Computed values

a collision-limit estimate on PBE0-D3(BJ) with Lindemann falloff run on gas-phase reaction Al(N(CH3)2)I2 → AlI2 + N(CH3)2 (remark: not checked against measurements) finished: upper bound on the rate constant as log10(k/s⁻¹), 300 °C, 100 Pa N2 = -12.3